Simulation summary

Compound & Symmetry & Theory & Maximum local magnetic moment [μ_B] & Saturation magnetisation μ_0M_s [T] & Unsigned degree of spin polarisation at E$_F$ [%] & E(lowest non-FM order) − E(FM) [meV per magnetic atom] \\
\hline
Ni$_3$MnN & #221 & r²SCAN & 4.13 & 1.19 & 67 & 56.7 \\